Calculated properties

Crystal; Symmetry; Functional; Result
MgIr4Zn2Ge; P4/mmm; DFT-r2SCAN; "interband contribution to ε2 at 3 eV 13; interband contribution to ε2 at 5 eV 7.3"
NiGe4; P4/mmm; r²SCAN+rVV10; "interband contribution to ε2 at 3 eV 19; interband contribution to ε2 at 5 eV 8.1"
ZrPd2Ag; Pmmn; DFT-r2SCAN; "interband contribution to ε2 at 3 eV 17; interband contribution to ε2 at 5 eV 10"
NiPdZnGa; F-43m; DFT-r2SCAN; "interband contribution to ε2 at 3 eV 8.1; interband contribution to ε2 at 5 eV 7.0"
CoNiPt6; P4/mmm; DFT-r2SCAN; "interband contribution to ε2 at 3 eV 11; interband contribution to ε2 at 5 eV 5.1"
Pd8Si2Bi; C2/m; DFT-r2SCAN; "interband contribution to ε2 at 0.5 eV 72; interband contribution to ε2 at 0.75 eV 40; interband contribution to ε2 at 1 eV 28; interband contribution to ε2 at 1.25 eV 21; interband contribution to ε2 at 1.5 eV 21; interband contribution to ε2 at 2 eV 17"
Sr5Zn4Ga; P4/mmm; DFT-r2SCAN; "interband contribution to ε2 at 0.5 eV 66; interband contribution to ε2 at 0.75 eV 44; interband contribution to ε2 at 1 eV 20; interband contribution to ε2 at 1.25 eV 12; interband contribution to ε2 at 1.5 eV 11; interband contribution to ε2 at 2 eV 12"
Ca3Al2Ge2; Immm; DFT-r2SCAN; "interband contribution to ε2 at 3 eV 14; interband contribution to ε2 at 5 eV 5.6"
Ta4NbGeB2; I4/mcm; DFT-r2SCAN; "interband contribution to ε2 at 3 eV 15; interband contribution to ε2 at 5 eV 12"
Ti5As3N; P6_3/mcm; DFT-r2SCAN; "interband contribution to ε2 at 0.5 eV 62; interband contribution to ε2 at 0.75 eV 47; interband contribution to ε2 at 1 eV 38; interband contribution to ε2 at 1.25 eV 38; interband contribution to ε2 at 1.5 eV 29; interband contribution to ε2 at 2 eV 17"
Ba2Pt4AuAs3; P-4m2; DFT-r2SCAN; "interband contribution to ε2 at 3 eV 9.1; interband contribution to ε2 at 5 eV 7.7"
Mn2O2Se; I4/mmm; DFT-r2SCAN; "interband contribution to ε2 at 0.5 eV 16; interband contribution to ε2 at 0.75 eV 3.7; interband contribution to ε2 at 1 eV 2.0; interband contribution to ε2 at 1.25 eV 3.1; interband contribution to ε2 at 1.5 eV 2.2; interband contribution to ε2 at 2 eV 1.2"